DFT results

## K<sub>2</sub>Ag<sub>2</sub>TiS<sub>4</sub> (P2, #3), C222 order with 50% unlike pairs
r2SCAN results
total energy with respect to the C222 configuration with 100% unlike-atom pairs: 33.93 meV atom⁻¹

## Rb2Li2ZrS4 (P1)
mBEEF results
remark: doubtful: it includes the strain energy of another functional's geometry
total energy with respect to the C222 configuration with 100% unlike-atom pairs: 114.2 meV atom⁻¹

## Cs<sub>2</sub>Ag<sub>2</sub>ZrSe<sub>4</sub> (C222, #21), C222 order with 50% unlike pairs
r2SCAN results
total energy with respect to the C222 configuration with 100% unlike-atom pairs: 36.31 meV atom⁻¹

## Cs<sub>2</sub>Cu<sub>2</sub>HfSe<sub>4</sub> (P1, #1)
HSE06 results
total energy with respect to the C222 configuration with 100% unlike-atom pairs: 106.2 meV atom⁻¹

## K<sub>2</sub>Au<sub>2</sub>ZrTe<sub>4</sub> (C2, #5)
PBEsol results
total energy with respect to the C222 configuration with 100% unlike-atom pairs: 115.0 meV atom⁻¹